{"compound": "reaction [Ir(H2O)6]³⁺ + NO3⁻ ⇌ [Ir(NO3)(H2O)5]²⁺ + H2O in aqueous solution", "system": "ligand, in any protonation state: nitrate", "method": "ωB97M-V/SMD//B3LYP-D4 with 12 explicit outer waters", "remark": "this method missed its lab check; the method's mean absolute error on like measurements is 1.8 log units", "common logarithm of the equilibrium binding constant at 25 °C": -0.6, "standard free energy of reaction (ΔG°_r, 25 °C) [kJ mol⁻¹]": 3.4}